DFT results

When the (110) surface of Sr4RhAg2 (C2/m) (13.2 Å film) is calculated with HSE06, the density of states N(E) averaged over approximately EF ± 0.2 eV is 0.565 states/eV per atom.